[DFT (LDA)] Cd5STe4 in R3m: calculated band-gap energy = 0.27 eV
[DFT-HSE06] bismuth vanadium oxide BiVO3 in R3m: calculated band-gap energy = 0.00 eV
[rVV10] AlB3N4 in Amm2, under 0.5 GPa: CBM effective mass = 0.87 mₑ
[PET-OMat-S (machine-learned potential)] intermetallic NaCd13 in Fm-3c: frequency of the lowest Γ-point optical mode (negative values denote imaginary frequencies) = -54.95 1/cm
[MACE-MPA-0 (machine-learned potential)] zirconium dihydride in Fm-3m, constrained to the TiH2 lattice: elastic stiffness constant C11 = 330.2 GPa, elastic stiffness constant C12 = 359.1 GPa, elastic stiffness constant C44 = 18.35 GPa
[SevenNet-l3i5 (machine-learned potential)] NbSSe, sheet: average in-plane Young's modulus of the sheet = 61.14 N/m
[r2SCAN+rVV10] intermetallic Ru3RhCo2Al6 in Cmmm, biaxially strained by +0.8% in the (001) plane: electronic density of states near the Fermi level (within about 0.4 eV) = 0.527 states/eV per atom
[vdW-DF-C09] GaAlSb2 in R3m: θD^el = 265.2 K
[rVV10] tungsten molybdenum telluride WMoTe4 in Pmmn, uniaxial strain ε = -1.5% along [001]: longest Mo–neighbour distance in the first coordination sphere = 2.765 Å, average transverse strain = 0.314 %
[DFT-r2SCAN] Al5Sb4As in I-4: calculated band-gap energy = 1.54 eV
[PET-MAD-S 1.6 (machine-learned potential)] potassium indium tin oxide KInSn2O6 in I-42m, under 4 GPa: volume = 12.3 Å³/atom
[DFT-PBEsol] Al2AsPO8 in I-4, biaxially strained by -1.2% in the (001) plane: lattice strain perpendicular to the (001) planes = 0.679 %